Computed values

With ωB97M-V/SMD//B3LYP-D4 with no outer waters, we obtain for aqueous-phase [Ru(C$_{4}$H$_{4}$NO$_{2}$)(H$_{2}$O)$_{5}$]2+ (octahedral, doublet, ligand bound by 1 amide N; ligand, in any protonation state: succinimidate) a Wiberg bond order from Ru to the ligand's amide N of 0.48, a Ru–O$_{w}$ Wiberg bond index (min) of 0.27 and a max Wiberg BO for Ru–aqua bonds of 0.42.